Calculated properties

Within DFT-PBEsol, a neutral indium antisite on the zinc site (site 3 of 3) in Zn12In (C2/m) (periodic cell with 26 atoms) is found to have a density of states within about 0.4 eV of the Fermi level of 0.302 states/eV per atom.